Calculated properties

When the reaction O-H* + AlMe2(OiPr) → O-AlMe(OiPr)* + CH4 (first ligand exchange) on non-crystalline SiO2 with 4.1 surface OH per nm² (cell cross-section 1.45 nm² parallel to the surface) is calculated with rev-vdW-DF2//r2SCAN+rVV10 (remark: not checked against measurements; one patch of a glass that a learned potential made; the reference surface relaxed to a lower form), the adsorption energy before reaction (negative if bound) is -1.62 eV, the reaction energy (from the separated reactants to the separated products) is -2.92 eV and the reaction energy (from the separated reactants to the adsorbed products, before desorption) is -2.18 eV.

When the reaction GeH4(g) → GeH3* + H* (dissociative adsorption) at the two atoms of one dimer (bare Si and bare Si) on clean silicon (001) 2×1 surface under an equibiaxial in-plane strain of +1.5% (cell cross-section 2.44 nm² parallel to the surface) is calculated with HSE06-D3(BJ)//r2SCAN+rVV10 (remark: not checked against measurements), the adsorption energy before reaction (negative if bound) is -0.59 eV and the reaction energy (from the separated reactants to the product) is -2.44 eV.